Computed values

compound	symmetry	system	functional	remark	result
the Al vacancy on Al-terminated C2/m Al8Mo3(001)	-	ideal cut, lowest-energy termination, cell with β = 101°	PBEsol	not checked against measurements; uses lower magnetic states in which it wasn't relaxed	E_f,eff (300 °C, stoichiometric bulk reference) 0.43 eV
gas-phase abstraction reaction of Al(C2H5)3 with OH to give Al(C2H4)(C2H5)2 and H2O	-	-	ωB97M-V//ωB97X-D3(BJ)	-	reaction enthalpy ΔHr (298 K) -129.9 kJ mol⁻¹; ΔG_rxn (100 °C, 1 bar) -130.6 kJ mol⁻¹; ΔG_rxn (200 °C, 1 bar) -131.5 kJ mol⁻¹; ΔG_rxn (300 °C, 1 bar) -132.7 kJ mol⁻¹; ΔG_rxn (400 °C, 1 bar) -133.9 kJ mol⁻¹
amorphous InGaZnO4	-	O atom (neighbours Ga at 1.83 Å (which has 4 O), Ga at 1.85 Å (3 O), Zn at 2.09 Å (5 O); 3.67 Å from the defect) at an O vacancy (charge +1; the missing O was bonded to 1 In and 3 Ga; nearest metals Ga at 2.0 Å, Ga at 2.3 Å, Ga at 2.4 Å, In at 2.5 Å and Ga at 3.7 Å)	r2SCAN	not checked against measurements; a learned potential made the glass; it may ionize in a larger cell; this form is never the stable one in HSE06	¹⁷O isotropic hyperfine coupling constant -53.3 MHz; oxygen-17 principal hyperfine parameter A of smallest magnitude -44.9 MHz; principal ¹⁷O hyperfine coupling constant of intermediate magnitude -45.2 MHz; ¹⁷O hyperfine tensor eigenvalue of greatest magnitude -70.0 MHz
the reaction Me-amd* → CH3NC(CH3)NCH2* + H* on Ni/Si-terminated NiSi(111)	-	Me-amd: N,N'-dimethylacetamidinate	harmonic transition-state theory on rev-vdW-DF2	this method missed its lab check on barriers	200 °C forward rate constant, log10(k/s⁻¹) 0.0; 300 °C forward rate constant, log10(k/s⁻¹) 2.3; 400 °C forward rate constant, log10(k/s⁻¹) 3.9; log10 of the reverse reaction rate per site in s⁻¹ at unit coverages and 300 °C 0.7
the reaction RuO2* → RuO* + O* on Ru(0001) precovered with 3.9 O per nm²	-	1.02 nm² cell	rev-vdW-DF2	this method puts whole depositions too far uphill; the layer rearranges into a higher form than its reference, and a lower one may exist	energy of reaction with all species adsorbed separately 0.19 eV
uncovered (111) face of rhodium	-	F atom (bonded to 3 Rh of the surface; one of 2 alike) of reacted NF3 (split into N (on Rh) and 3 × F (on Rh)), surface concentration Γ = 1.01 nm⁻²	PBEsol ΔSCF on r2SCAN+rVV10 geometries	not checked against measurements; other products may be lower	F 1s core-electron binding energy shift (ΔCEBE) relative to F bound to N in an isolated NF3 molecule once the adsorbate-free substrate's work function is added -6.69 eV
the gas-phase reaction BiH2(NEt2) → BiH2(NHEt) + C2H4	-	-	PBE0-D3(BJ)	not checked against measurements	single-step enthalpy barrier at 298 K 229.0 kJ mol⁻¹; ΔS‡ (298 K, 1 bar), one step 0 J/(mol K)
alpha-alumina	R-3c, #167	copper atom occupying an aluminum lattice site (Cu_Al), ground-state configuration in each charge state	HSE06	the supercell may bias an open shell's anisotropy; not checked against measurements	strain derivative of the defect formation energy, dE_f/dε, for biaxial tension in the (001) plane, q = -1, EF at the VBM -223 meV/%; strain derivative of the defect formation energy for uniaxial stress along [100] (tensile strain positive), charge state -1, EF at the VBM, minimum over defect orientations -101 meV/%; max. dE_f/dε over orientations (uniaxial stress ∥ [100], tensile ε > 0, q = -1, EF = E_VBM) -57 meV/%
H at the coincidence interface of Al(111) with Ti-terminated TiN(111)	-	one solute atom per 0.90 nm², matched at 13:12 surface cells, rotated by 16.1°, TiN strained by -1.7% and -1.7%	r2SCAN	not checked against measurements; an idealized interface, with no sites tried inside the TiN; the fracture surfaces are metastable; the conductor would break within itself first	surface segregation energy of an interstitial solute from bulk Al onto the TiN fracture surface (< 0 when bound) -2.14 eV
Si(111), with one H on each top Si atom	-	etch step (*Si)GeH2(OH) + HCl(g) → *SiH + GeH2Cl(OH)(g) (HCl breaking the last Ge-Si back bond), 1.15 nm² cell	r2SCAN+rVV10	this method missed its lab check on barriers	intrinsic activation barrier (referenced to the adsorbed reactants) 1.71 eV; ΔE‡ measured from the separated reactants 1.28 eV; reverse activation barrier with respect to the adsorbed final state 1.87 eV
the aqueous equilibrium [VF2(H2O)4]⁺ + F⁻ ⇌ [VF3(H2O)3] + H2O	-	-	LC-ωPBE-D3(BJ)/SMD//B3LYP-D4 with no outer waters	the same calculation in ωB97M-V/SMD missed its lab check; the method's mean absolute error on like measurements is 8.8 log units	common logarithm of the equilibrium binding constant at 25 °C 18.1
an extra N atom in amorphous TaN	-	in one cell, at the most stable site, with nearby atoms Ta 2.14, Ta 2.18, Ta 2.18, Ta 2.21, Ta 2.22, Ta 2.39 Å away	r2SCAN	a learned potential made the glass	Bader effective charge of N -1.74 e; estimated nitrogen partial volume v_N 4.9 Å^3; largest displacement of any host atom (here N) 0.19 Å
HF attack on an In(OH)2(H2O)-NH2 cluster representing InN with In–N bond rupture in aqueous medium	-	3 added explicit waters, c(etchant) = 1 mol/L, via initial addition of the new group to the metal	ωB97M-V/SMD//B3LYP-D4	this method missed its lab check; the change with temperature is unreliable; the metal has fewer neighbors than in many solids, so may react far more easily than its film; the metal may hold too few waters; ωB97M-V's barriers on metals are below measured ones	largest free energy barrier at 80 °C measured from the reactants or any preceding minimum 50.3 kJ mol⁻¹; log10(k_Eyring/s⁻¹) per bond at 80 °C with 1 mol/L etchant 5.4
single Mo atom on freestanding pristine monolayer 1H-MoS2	-	-	rev-vdW-DF2 on r2SCAN+rVV10 geometries	the same calculation in r2SCAN+rVV10 missed its lab check; a lower state that displaces an atom of the sheet isn't counted	adsorption energy at the most stable site, relative to the isolated atom (positive = bound) 2.47 eV
Al-doped 3C-SiC (F-43m, 4.5×10²⁰ cm⁻³, 0.926% of Si sites substituted)	-	periodic neutral impurities, r2SCAN lattice of the undoped host, spin-orbit coupling neglected	TASK on r2SCAN geometries	the same calculation in HSE06 missed its lab check	Drude effective mass for an equal density of holes in the rigid bands of the undoped host 0.649 m_e; unscreened plasmon energy of the undoped host at matched hole density in the rigid-band approximation (RBA) 0.976 eV
clean (110) facet of W	-	reaction Mo(CO)6 → Mo(CO)5* + CO* at a full inhibitor layer of benzenethiol (bound by PhSH → C6H5* + S* + ½ H2; 2.0 per nm²), less one molecule per cell,, cell footprint 1.48 nm², gas pressure set to 10 Pa	transition-state theory on rev-vdW-DF2//r2SCAN+rVV10	not checked against measurements; an upper limit; other bonds change too; with estimated vibrations	log10 of the net turnover frequency in s⁻¹ at 150 °C, neglecting competing reactions 4.2; log10 of the net turnover frequency in s⁻¹ at 250 °C, neglecting competing reactions 4.2; log10 of the net turnover frequency in s⁻¹ at 350 °C, neglecting competing reactions 4.1
HfCl4 on Si-H-terminated α-cristobalite SiO2(101) (4.9 Si-H per nm²)	-	non-dissociative adsorption, θ = 0.61 nm⁻²	ωB97M-V//r2SCAN+rVV10	not checked against measurements	energy of adsorption, negative when adsorption is favorable -0.45 eV
the gas-phase dissociative ionization e⁻ + ReO3Br → ReO2Br + O⁺ + 2 e⁻	-	-	B2GP-PLYP-D3(BJ)//ωB97X-D3(BJ)	not checked against measurements	thermochemical threshold at 0 K 19.83 eV
reaction MoOCl4* + Zn* → MoOCl3* + ZnCl* on Mo(110) precovered with 14.3 Zn per nm²	-	lateral cell area: 1.12 nm²	optB88-vdW//rev-vdW-DF2	the same calculation in rev-vdW-DF2 missed its lab check on clean surfaces' barriers; the barrier may be too low, as DFT didn't follow the whole path; DFT didn't follow the whole path	activation energy relative to the separately adsorbed reactants 0.14 eV
m-HfO2 (011) slab in vacuum (P21/c, 8 cation layers)	-	with 4 adsorbed H2O per face in a 37 Å² surface unit cell	PBEsol on r2SCAN+rVV10 geometries	not checked against measurements	relative energy ΔE taking the bulk m-phase (P21/c) and isolated H2O at 0 K as zero -176.4 meV per cation
α-AlF3(01-12), five-coordinated site	-	ligand transfer F* + SnCl4 → Cl* + SnFCl3, which hands Cl to a top Al atom (originally bonded to 5 F), A = 1.92 nm² per surface cell	HSE06-D3(BJ)//r2SCAN+rVV10	not checked against measurements; the ligand ends on another atom	ΔE (separated reactants → separated products) 0.68 eV
GaAs	F-43m	under a constant hydrostatic pressure of 4 GPa, in tension along [100], other stresses relaxed, stress and strain counted from the hydrostatic state	r2SCAN	not checked against measurements	ideal tensile strength (first maximum of the true stress) 23.9 GPa; engineering strain corresponding to the ideal tensile strength 30 %
cubic Ir (iridium)	Fm-3m, #225	free-standing 2.31 nm thick (100) film, 12 ML thick	PBEsol on rescaled r2SCAN geometries	not checked against measurements	energy ΔE above the bulk crystalline phase (T = 0 K) 0.252 eV atom⁻¹; excess energy normalized by the nominal surface area at 0 K 3.29 J/m2
gaseous MoCl4(OMe)⁻	-	triplet, anion of: tetrachloro(methoxo)molybdenum	PBE0-D3(BJ)//ωB97X-D3(BJ)	the singlet is spin-contaminated, so the true gap is probably about twice this	Eel(S = 0) − Eel(S = 1) 0.36 eV
reaction of Ge(OH)3-OH with HF in water that breaks the Ge-O bond	-	1 M etchant, 3 more waters treated explicitly, associative channel	ωB97M-V/SMD//B3LYP-D4	this method missed its lab check; in ωB97M-V/SMD it lies below a neighboring minimum, so is no barrier from that side	G_rel of the 2nd TS (H transfer, 25 °C, reference: reactants at infinite separation) 12.5 kJ mol⁻¹
amorphous InGaZnO_x (In/Ga/Zn molar ratio 5/1/6)	-	O atom (neighbours Zn at 1.97 Å (which has 5 O), Zn at 1.98 Å (3 O), In at 2.06 Å (5 O), Zn at 2.43 Å (4 O); 2.81 Å from the defect) at interstitial H (charge -1; as H on metal; nearest metals Zn at 1.6 Å, Zn at 1.7 Å, In at 2.7 Å, In at 3.4 Å and Ga at 3.6 Å)	LAK ΔSCF on r2SCAN geometries	not checked against measurements; a learned potential made the glass; usually not the lowest form at this charge; includes a lasting rearrangement of the glass; without the cell's charged background, about 0.2 eV higher per unit of positive charge	O 1s core-level shift (CLS) from the mean O binding energy in the pristine film -0.52 eV
single-atom Li on a suspended graphene monolayer with a 21.8° misorientation tilt grain boundary built from pentagons and heptagons	-	transition-state structure for through-plane migration across the sheet	r2SCAN+rVV10	-	absolute out-of-plane displacement from the sheet mid-plane 0.02 Å; Li Bader charge 0.83 e; nearest-neighbor Li–C distance 1.64 Å; E_def of the sheet 0.72 eV
wurtzite GaN alloyed with Lu at 8.33% of the cation sites	-	(0001) film, -3% biaxial strain, one Ga44Lu4N48 SQS, lowest-barrier unconstrained switching path found, 48 f.u.	HSE06 on r2SCAN+rVV10 geometries	-	computed band gap (at the transition state) 3.33 eV
amorphous In-Zn-O with In:Zn = 1:3	-	O atom (bonded to 3 In and 1 Zn; 3.41 Å from the defect) at interstitial H (charge -1; as H on metal; nearest metals Zn at 1.6 Å, Zn at 1.9 Å, In at 2.9 Å, Zn at 3.0 Å and Zn at 3.0 Å)	r2SCAN	not checked against measurements; a learned potential made the glass; usually not the lowest form at this charge; without the cell's charged background, about 0.2 eV higher per unit of positive charge; with the core hole its sign may differ	initial-state O 1s binding energy relative to the average for oxygen in the defect-free film -0.09 eV; O 1s binding energy shift without final-state effects, relative to the same atom in the absence of the defect 0.03 eV
wurtzite AlN alloyed with B at 25% of the cation sites	-	zero stress, one Al36B12N48 SQS supercell, best unconstrained minimum-energy path found for switching 48 f.u.	r2SCAN	not checked against measurements	ferroelectric switching energy barrier 59.4 meV per formula unit
MoSi2	I4/mmm	free-standing 0.68 nm thick (110) film, 3 atomic layers, with 5.6 N atoms/nm² adsorbed in an ordered layer on the top face, 300 K, current along [1-10]	r2SCAN	not checked against measurements	ballistic conductance per width G/W at -0.2 eV relative to the Fermi level 3.93 G₀/nm; ballistic conductance per width G/W at -0.1 eV relative to the Fermi level 3.62 G₀/nm; ballistic conductance per width G/W at +0.1 eV relative to the Fermi level 2.95 G₀/nm; ballistic conductance per width G/W at +0.2 eV relative to the Fermi level 2.51 G₀/nm
reaction ScO(OH)(g) → ScO(g) + OH(g)	-	-	PBE0-D3(BJ)//ωB97X-D3(BJ)	not checked against measurements	0 K bond dissociation energy 4.59 eV